TaRu4Al3 in P4/mmm / DFT-HSE06 / minimum optical phonon frequency ω_min at the Γ point (imaginary modes negative) 144.1 cm^-1
Ti3Co13 in P-6m2 / SOGGA / net spin moment 0.9 μB per atom
SrPbZn2O2S2 in P3m1, uniaxial ε_[11-20] = +2.4%, ε⊥ = 0 / rev-vdW-DF2 / onset energy of strong light absorption (abs. coeff. 10/μm) 2.950 eV / optical reflectance for 589 nm light 23.90 % / refractive index at a wavelength of 589 nm 2.913 / imaginary refractive index (589 nm) 0.012 / refractive index at a wavelength of 193 nm 2.060 / imaginary refractive index (193 nm) 1.731
Co2NiIrAl4 in Pmm2 / HISS / theoretical electronic band gap 0.0 eV